Simulation summary

| crystal | symmetry | system | theory | result |
|---|---|---|---|---|
| AgCd₂GaS₂Se₂ | Fmm2, orthorhombic | - | r²SCAN | largest normal-mode wavenumber at the simulation cell's Brillouin-zone center 322.3 cm^-1; energy relative to the composition-weighted average of AgCd₂GaS₄ and AgCd₂GaSe₄ in their I-42m forms 5.336 meV/atom |
| Cs2Pd2PtSe4 | Fmmm | +1.5% biaxial strain in the (010) plane, other dimensions held | r²SCAN | average nearest-neighbor distance 2.779 Å; shortest Cs–neighbor distance in the first coordination shell 3.845 Å; longest Cs bond length in the first coordination shell 4.411 Å |